According to r2SCAN with spin–orbit coupling, Pd2PtV (P2_1/m, #11) has a m_orb(V) for M ∥ b of 0.038 Bohr magnetons, a m_orb(Pt) for M ∥ b of -0.004 Bohr magnetons, a local orbital moment on V with [0.55 0 1] as the spin quantisation axis of 0.034 Bohr magnetons and a local orbital moment on Pt with [0.55 0 1] as the spin quantisation axis of 0.038 Bohr magnetons. At the r2SCAN with spin–orbit coupling level, AlFe2 (Cmcm, #63) shows an Al orbital magnetic moment (spin quantization axis along a) of -0.002 Bohr magnetons and a m_orb(Al) for M ∥ b of -0.002 Bohr magnetons. According to r2SCAN with spin–orbit coupling, FeLa2MnO6 (C2/m, #12) has a m_orb(Mn) for M ∥ [102] of -0.017 Bohr magnetons, a m_orb(Fe) for M ∥ [102] of 0.021 Bohr magnetons, a m_orb(Mn) for M ∥ b of -0.001 Bohr magnetons and a m_orb(Fe) for M ∥ b of 0.020 Bohr magnetons. At the r2SCAN with spin–orbit coupling level, CCrY2Zn (P4/mmm, #123) shows an orbital moment μ_L of Cr for spins parallel to the c axis of -0.015 Bohr magnetons. According to r2SCAN with spin–orbit coupling, Fe3NiZr2 (P6_3/mmc, #194) has an orbital moment μ_L of Zr for spins parallel to the c axis of -0.009 Bohr magnetons, an orbital moment μ_L of Fe for spins parallel to the c axis of 0.050 Bohr magnetons, a Zr orbital magnetic moment (spin quantization axis along a) of -0.008 Bohr magnetons and a Fe orbital magnetic moment (spin quantization axis along a) of 0.047 Bohr magnetons. According to r2SCAN with spin–orbit coupling, Au5GaMn (Cmcm, #63) has a m_orb(Mn) for M ∥ b of -0.008 Bohr magnetons and an orbital moment μ_L of Mn for spins parallel to the c axis of 0.005 Bohr magnetons. According to r2SCAN with spin–orbit coupling, CoFe3 (Cmme, #67) has an orbital moment μ_L of Co for spins parallel to the c axis of 0.075 Bohr magnetons. At the r2SCAN with spin–orbit coupling level, CrFr2H6K (Fm-3m, #225) shows a m_orb(Cr) for M ∥ [1 1 −1] of -0.028 Bohr magnetons and a m_orb(Cr) for M ∥ [1 −1 0] of -0.027 Bohr magnetons. At the r2SCAN with spin–orbit coupling level, Fe6PtRh (P4/mmm, #123) shows an orbital moment μ_L of Pt for spins parallel to the c axis of 0.129 Bohr magnetons, a Rh orbital magnetic moment (spin quantization axis along a) of 0.053 Bohr magnetons and a Pt orbital magnetic moment (spin quantization axis along a) of 0.126 Bohr magnetons. According to r2SCAN with spin–orbit coupling, AgMnSe2 (P-3m1, #164) has an orbital moment μ_L of Mn for spins parallel to the c axis of 0.018 Bohr magnetons, an orbital moment μ_L of Se for spins parallel to the c axis of 0.014 Bohr magnetons, a Mn orbital magnetic moment (spin quantization axis along a) of 0.018 Bohr magnetons and a Se orbital magnetic moment (spin quantization axis along a) of 0.016 Bohr magnetons. According to r2SCAN with spin–orbit coupling, BaMn2Sb2 (I4/mmm) has an orbital moment μ_L of Mn for spins parallel to the c axis of 0.032 Bohr magnetons and a Mn orbital magnetic moment (spin quantization axis along a) of 0.025 Bohr magnetons. According to r2SCAN with spin–orbit coupling, FeGaPtRh (I-4m2, #119) has a Ga orbital magnetic moment (spin quantization axis along a) of -0.002 Bohr magnetons. According to r2SCAN with spin–orbit coupling, FeNi6Pd (P4/mmm, #123) has an orbital moment μ_L of Fe for spins parallel to the c axis of 0.049 Bohr magnetons and a Fe orbital magnetic moment (spin quantization axis along a) of 0.052 Bohr magnetons. According to r2SCAN with spin–orbit coupling, F6MgMnV (P4_2nm, #102) has an orbital moment μ_L of Mn for spins parallel to the c axis of 0.002 Bohr magnetons and a Mn orbital magnetic moment (spin quantization axis along a) of 0.002 Bohr magnetons. At the r2SCAN with spin–orbit coupling level, Cu3CoS4 (P-43m) shows a Co orbital magnetic moment (spin quantization axis along a) of 0.056 Bohr magnetons and a S orbital magnetic moment (spin quantization axis along a) of 0.005 Bohr magnetons. At the r2SCAN with spin–orbit coupling level, Ca2CrHfO6 (P2_1/c, #14) shows a local orbital moment on Cr with [1 0 0.84] as the spin quantisation axis of -0.045 Bohr magnetons and a local orbital moment on Cr with [1 0 −0.11] as the spin quantisation axis of -0.032 Bohr magnetons.